Calculated properties

Calculations on atomic Cl adsorbed on bare θ-TaN(0001), ending in Ta (coverage 1.12 per nm²) with vdW-DF2 (remark: the same calculation in r2SCAN+rVV10 missed its lab check; the surface is metastable, as it has a lower form) yield an adsorption energy E<sub>ads</sub> (negative = exothermic) of -4.49 eV and an adsorption energy referenced to half a gas-phase Cl<sub>2</sub> molecule of -3.35 eV.
Calculations on the F-for-O substitution in amorphous Ga-Zn oxide with 1 Ga to every 5 Zn (at an O site originally bonded to Ga at 1.81 Å, Zn at 1.86 Å, Zn at 1.92 Å) with DD-PBE0 (remark: a learned potential made the glass; not checked against measurements; one site in one model; the ion has left its site, so it's more like an interstitial near a neutral vacancy) yield an E<sub>CBM</sub> - E(1+/1−) of 0.12 eV.